With r2SCAN, we obtain for Zr$_{2}$Te (zirconium telluride) (space group Cmcm) (biaxially strained by -1.5% in the (010) plane) a computed band gap of 0.0 eV. Calculations on MnFePtNi$_{5}$ intermetallic (space group Amm2) (uniaxially strained by +3% along [100]) with HSE06 yield a density of states within about 0.2 eV of the Fermi energy of 0.144 states/eV per atom, a spin polarization ratio near the Fermi energy of 24.41 % and a maximum site-projected spin moment of 3.940 μB. Calculations on C21H12OS2 (space group P2/c) with r2SCAN+D3(BJ) yield a formation energy per atom of 0.0 eV per atom. Calculations on YRh$_{2}$GaGe (yttrium rhodium gallium germanide) (space group P4/nmm) with r2SCAN yield an elastic stiffness coefficient c$_{33}$ of 190.3 GPa, an elastic stiffness coefficient c$_{44}$ of 42.66 GPa, a VRH Poisson's ratio of 0.379, a longitudinal wave velocity of the polycrystalline aggregate of 4.916 km s⁻¹, a transverse sound velocity v$_{t}$ of the polycrystalline aggregate of 2.171 km s⁻¹ and a Debye temperature (elastic) of 280.9 K. With PET-OMat-S (machine-learned potential), we obtain for Sr2MnO3 (space group C2/c) (+2% biaxial strain in the (001) plane) (remark: not the ground state) a volume per atom of 17 Å^3/atom. Calculations on CaLaAg$_{2}$Pb$_{2}$ intermetallic (space group P$\bar{3}$m1) with r2SCAN yield a volume per atom of 27 Å^3/atom. Calculations on Cu$_{2}$SiTe$_{4}$ (space group I$\bar{4}$2m) with SOGGA yield a formation energy per atom of 0.0 eV per atom. Calculations on BaPbTa$_{2}$O$_{6}$ (barium lead tantalum oxide) (space group P4/mmm) (biaxially strained by -1% in the (001) plane) with PBEsol yield a volume per atom of 13 Å^3/atom.